At the RPBE on rescaled PBEsol geometries level, the W impurity on the (100) surface of Cu (Fm3̄m) (stepped (9 1̄ 1) surface without reconstruction, 11.4 Å terraces, step edges parallel to [011] and decorated with W adatoms 7.6 Å apart) (remark: relaxed with another moment than this method's) shows a local magnetic moment on W of 2.1 μB.
According to r2SCAN+rVV10 on rescaled PBEsol geometries, the solute W on the (110) surface of Mo (Im-3m) (unreconstructed, with the step along [1-11], on the vicinal (5 4 -1) surface with terraces 11.5 Å wide, one W per 8.1 Å of step, with W attached to the step as an adatom) has a local magnetic moment on W of 0.0 μB.